Simulation summary

compound & symmetry & functional & calculated bandgap [eV] \\
\hline
SrZn$_{2}$O$_{3}$ & Immm, no. 71 & hybrid DFT (HSE06) & 2.99 \\